| formula | method | remark | reaction Gibbs free energy (T = 100 °C, p = 1 bar) [kJ/mol] | reaction Gibbs free energy (T = 200 °C, p = 1 bar) [kJ/mol] | reaction Gibbs free energy (T = 300 °C, p = 1 bar) [kJ/mol] | reaction Gibbs free energy (T = 400 °C, p = 1 bar) [kJ/mol] |
|---|---|---|---|---|---|---|
| the gas-phase silylation NbI5 + Si2H6 → Nb(SiH3)I4 + SiH3I | ωB97M-V//ωB97X-D3(BJ) | not checked against measurements | -14.2 | -14.9 | -15.6 | -16.3 |